Calculated properties

Crystal  Symmetry  System  Theory  Remark  (2+/+) defect level above the top of the valence band [eV]  (2+/+) defect level below the bottom of the conduction band [eV]  (+/0) defect level above the top of the valence band [eV]  (+/0) defect level below the bottom of the conduction band [eV]
Zn2GeSiP4  I-4  Si vacancy  HSE06  further charges may be stable  0.36  1.53  0.45  1.43